Task: estimate the r²SCAN+rVV10 result for C22H24S2 in P-1 (at 2 GPa) (remark: doubtful: the result may owe much to the strain of another method's geometry).
Answer: mean electron mass 4.20 m_e